First-principles data

| compound | symmetry | method | calculated energy band gap [eV] |
|---|---|---|---|
| CaBiTaO5 | Pbca, no. 61 | hybrid DFT (HSE06) | 4.4 |